Simulation summary

Q: What does PET-OMat-S (machine-learned potential) give for SrPbWO6 in P312?
A: The B0 is 78 GPa.